Calculated properties

* Ba8Rh2F (C2/m): r²SCAN+rVV10 elastic constant (C44) 7.3 GPa, elastic constant (C55) 2.6 GPa, elastic constant (C66) 4.0 GPa, elastic constant (C15) -0.2 GPa, elastic constant (C25) 1.8 GPa, elastic constant (C35) -2.2 GPa